Task: estimate the r²SCAN + Boltzmann transport with electron-phonon scattering result for Ru2NbAl (Fm-3m) (remark: this method missed its lab check on Hall coefficients for a constant mean free path; its Fermi surface is small, so slight doping could change this greatly; it has a gap, or nearly one, in some functional, so may be no metal).
Answer: weak-field ordinary Hall coefficient at 295 K -97.1 ×10⁻¹⁰ m³/C and phonon-limited Hall mobility μ_H at 295 K 200 cm²/(V s)

Q: What does r²SCAN+rVV10 give for SiH2Cl2 on GaN(0001) with 75% of top Ga sites capped by OH and 25% by H2O (intact molecule, surface coverage 0.95 nm^-2) (remark: not checked against measurements; the slab has an unscreened polarization field; the surface is metastable, as it has a lower form; at best metastable, as a reacted form is lower in r2SCAN+rVV10; a bond of the surface opens)?
A: The adsorption energy (negative if bound) is -0.69 eV.

Task: estimate the r2SCAN meta-GGA result for substitutional Cl at the O site in a-InGaZnO with In:Ga:Zn = 2:1:2 (charge -1, as a chloride ion, with two electrons trapped near it, with Cl bonded to Ga at 2.20 Å, In at 2.68 Å, Zn at 2.77 Å) (remark: a learned potential made the glass; in a larger cell the conduction band may take its electrons).
Answer: highest harmonic LVM wavenumber of the defect in a rigid host 329 cm^-1 and QTAIM charge of that Cl atom -0.63 e

Q: What does r²SCAN with spin–orbit coupling give for CuIrB (Fdd2, #43) (relaxed using the r2SCAN functional, c the shortest axis and b the longest)?
A: The (ρ₀λ)_a, constant mean free path is 46.5 ×10⁻¹⁶ Ω m², the ρ₀λ product along b (constant mean free path approximation) is 34.6 ×10⁻¹⁶ Ω m², the (ρ₀λ)_c, constant mean free path is 32.0 ×10⁻¹⁶ Ω m² and the resistivity times electron mean free path (same λ for all states, from the directional mean of the conductivity) is 36.7 ×10⁻¹⁶ Ω m².

Task: estimate the non-spin-polarized r²SCAN+rVV10//rev-vdW-DF2 in VASP result for the H-transfer step from adsorbed NH3 to the Mo(321) surface, NH3* → NH2* + H* (remark: the same calculation in rev-vdW-DF2 missed its lab check; these minima needn't be the lowest).
Answer: intrinsic forward barrier from the minimum immediately before the transition state 0.616 eV and reverse reaction barrier, E_b,rev, from the minimum reached by downhill relaxation from the TS to the product side 2.095 eV

Q: What does transition-state theory on optB88-vdW//r²SCAN+rVV10 give for the reaction [C4H9O3P]H* + Ru(EtCp)2 → [C4H9O3P]Ru(EtCp)* + EtCpH (Ru(EtCp)2 = bis(ethylcyclopentadienyl)ruthenium) at a full inhibitor layer of butylphosphonic acid (bound by BuPO3H2 + OH* → PC4H10O3* + H2O; 3.4 per nm²) on amorphous SiO2 film surface with an areal OH density of 4.1/nm² (surface cell area 1.45 nm², p = 10 Pa) (remark: not checked against measurements; an upper limit; from a constrained structure, not a true saddle; one patch of a glass that a learned potential made; the slab has a lower form; with estimated vibrations)?
A: The Arrhenius activation energy for reaction from the adsorbed state (250 °C) is 2.78 eV, the log10 k_fwd (k_fwd in s⁻¹, adsorbed reactant) at 250 °C is -15.7, the log10 of the back-reaction rate constant in s⁻¹ at 250 °C is 1.0 and the log10 of the fraction of impinging molecules that react at 250 °C is -24.9.

Q: What does RPBE//r²SCAN+rVV10 give for the reaction SiH2Cl2(g) → SiHCl2* + H* (dissociative adsorption) at the two atoms of one dimer (bare Si and bare Si) on clean Si(001)-(2×1) surface, ε_xx = ε_yy = −1.5% (2.29 nm² surface cell) (remark: r2SCAN+rVV10 missed its lab check on barriers)?
A: The E_a (relative to the adsorbed state) is 0.21 eV, the E_TS − E(separated reactants) is 0.40 eV, the reverse barrier height E_b,rev is 2.00 eV and the max(E_j − E_i) over all states i and later states j of the reaction path is 0.40 eV.

Task: estimate the HISS result for a silver substitutional on zinc (Ag_Zn) in wurtzite ZnO (N↑ − N↓ equivalent to 1 μB at q = 0 and 0 μB at q = -1) (remark: from an extrapolated curve; such barriers missed their lab check, and real ones can be far lower).
Answer: ΔE_b for hole capture, q = -1 (classical, from potential energy curves along the configuration coordinate) 0.14 eV

Task: estimate the LAK on r²SCAN geometries result for a Zn atom (bonded to 4 O; 3.25 Å from the defect) at an O vacancy holding one H (charge +1; as H on metal; the missing O was bonded to 2 In and 1 Ga; nearest metals Ga at 1.8 Å, In at 2.3 Å, In at 2.7 Å, Zn at 3.2 Å and In at 3.5 Å) in low-density a-InGaZnO4 (ρ = 4.75 g/cm³) (remark: such values missed their lab check; a learned potential made the glass).
Answer: ⁶⁷Zn C_Q 14.4 MHz

Q: What does r²SCAN+rVV10 give for Si2Cl6 on fluorinated monoclinic HfO2(001) with F_br at 7.6 nm⁻² (intact molecule, surface coverage 0.95 nm^-2) (remark: partly dissociated, with a bond stretched by over 18%; one of several forms of this termination; the surface is metastable, as it has a lower form)?
A: The E_def(surface) is 1.37 eV, the adsorbate contribution to the deformation energy is 3.03 eV, the interaction energy between the deformed adsorbate and the deformed surface is -6.44 eV and the nonlocal dispersion contribution to the adsorption energy is -0.77 eV.

Task: estimate the harmonic transition-state theory on r²SCAN+rVV10//rev-vdW-DF2 result for the H-transfer step from adsorbed CCHCHCHCHO to the Rh(211) surface, CCHCHCHCHO* → CCHCHCHCO* + H* (remark: the same calculation in rev-vdW-DF2 missed its lab check on barriers; the slab's lower magnetic state isn't used).
Answer: log10(k_1/s⁻¹), forward step, T = 200 °C 8.4, log10(k_1/s⁻¹), forward step, T = 300 °C 9.3, log10(k_1/s⁻¹), forward step, T = 400 °C 9.9 and base-10 logarithm of the per-site reverse rate constant in s⁻¹ at 300 °C and unit coverages 5.3

Q: What does harmonic transition-state theory on r²SCAN+rVV10//rev-vdW-DF2 give for the reaction Co(iPr-amd)* → Co* + iPr-amd* on Si-terminated CoSi2(111) (iPr-amd: N,N'-diisopropylacetamidinate) (remark: the same calculation in rev-vdW-DF2 missed its lab check on barriers; the saddle has no imaginary mode on a rigid slab)?
A: The log10(k_1/s⁻¹), forward step, T = 200 °C is 4.8, the log10(k_1/s⁻¹), forward step, T = 300 °C is 6.1, the log10(k_1/s⁻¹), forward step, T = 400 °C is 7.0 and the base-10 logarithm of the per-site reverse rate constant in s⁻¹ at 300 °C and unit coverages is 5.7.